DFT results

| Formula | Symmetry | Case | Functional | Remark | Calculated electronic band gap [eV] |
|---|---|---|---|---|---|
| Cs₂Na₂SeTe | P4mm | - | DSH | - | 3.6 |
| CaMg₂Sb₂ | P3̄m1 | - | HSE | - | 1.3 |
| OV₂Zr | Cmmm | - | HSE | doubtful: it relaxed to a cell whose proportions differ from the given one's by over 8% | 0.0 |
| GaAlN2 | P-4m2 | +1.6% biaxial strain in the (001) plane, other dimensions held | QSGW | doubtful: the differences between the cells may be largely numerical noise or rounding | 4.7 |
| InGaPSb | P2221 | - | vdW-DF3-opt2 | - | 0.0 |
| Mo₂S₂Se₄W | Cm | uniaxially strained by +1.2% along [010] | HISS+SOC | - | 1.4 |
| AlBN₂ | P3m1 | at 6 gigapascals | PBEsol+D3 | - | 4.0 |
| Ca₃Ga₂Pb₆Sr | R3m | using the SrCa₃Mg₆Ga₂ cell parameters | HSE | - | 0.0 |